Simulation summary

HISS gives a Mo dopant on a Hf site (Mo_Hf) in monoclinic hafnium oxide (net spin moment: 2 μB for charge -2, 1 μB for charge -3) (remark: one charge is never the lowest (negative U); one charge would lose its carrier to a band; the host also self-traps holes; such values missed their lab check) an emission FWHM at 0 K for hole capture in charge state -3 of 0.48 eV.